Simulation summary

Crystal  System  Theory  Result
first transition state in the aqueous oxidation of the Si-C bond of SiF3-CH2SiH3 (a cluster model of SiC or SiCO) by peracetic acid  3 further explicit waters, etchant at 1 mol/L, multistep oxidation; at this point: 2 Si-O bonds form and H transfer  B3LYP-D4/C-PCM  Si-C distance (bond to the leaving group) 1.876 Å; magnitude of the imaginary frequency 51 cm-1
gas-phase silyl-transfer TS leading from the reactants Al(CH3)2Cl and Si2Cl6 to the products Al(SiCl3)(CH3)Cl and SiCl3CH3  singlet-state reaction  ωB97X-D3(BJ)  Si-C distance (forming bond) 2.23 Å; Si-C Mayer bond order (forming bond) 0.53
aqueous-phase intermediate of Si-C bond breaking in cluster Si(OH)3-CH3 (low-k organosilicate model) by anionic OH⁻  1 further explicit water, etchant at 1 mol/L, associative path; at this point: adduct  B3LYP-D4/C-PCM  Si-C distance (bond to the leaving group) 1.889 Å
the second transition state in the aqueous cleavage of the Si-C bond of SiF3-CH=CH2 (a cluster model of a low-k film, as made or after a plasma) by HF  3 further explicit waters, etchant at 1 mol/L, associative path; at this point: Si-C breaks and 2 H transfers  B3LYP-D4/C-PCM  Si-C distance (bond to the leaving group) 1.968 Å; magnitude of the imaginary frequency 553 cm-1
the gas-phase insertion Si(CH3)4 + SiHCl → CH3SiHClSi(CH3)2CH3  -  ωB97X-D3(BJ)  Si-C distance (reacting bond in the first reactant) 1.88 Å; Si-C Mayer bond order (reacting bond in the first reactant) 1.12; Hirshfeld charge on the Si in the first reactant 0.39 e
formation of CH3SiH(CH3)SiF2CH3 from SiH(CH3)3 and SiF2 via gas-phase insertion  -  ωB97X-D3(BJ)  Si-C distance (reacting bond in the first reactant) 1.87 Å; Si-C Mayer bond order (reacting bond in the first reactant) 1.11; Hirshfeld charge on the Si in the first reactant 0.36 e
second transition state in the aqueous cleavage of the Si-C bond of Si(OH)F2-CH2SiH3 (a cluster model of SiC or SiCO) by two HF  3 further explicit waters, etchant at 1 mol/L, its parts already together, associative path; at this point: Si-F forms and H transfer  B3LYP-D4/C-PCM  Si-C distance (bond to the leaving group) 1.887 Å; magnitude of the imaginary frequency 223 cm-1; Si-F distance (forming bond) 2.110 Å; angle between the forming bond and the bond to the leaving group 179 degrees
Si(CH3)(OH)3···H2O precursor complex on the gas-phase protolysis pathway to Si(OH)4 + CH4  multiplicity = 1  ωB97X-D3(BJ)  Si-C distance (bond that the reaction breaks) 1.85 Å; Si-C Mayer bond order (bond that the reaction breaks) 1.16; H-O distance (bond that the reaction breaks) 0.97 Å; H-O Mayer bond order (bond that the reaction breaks) 0.97; Si-O distance (bond that the reaction forms) 3.48 Å; Si-O Mayer bond order (bond that the reaction forms) 0.00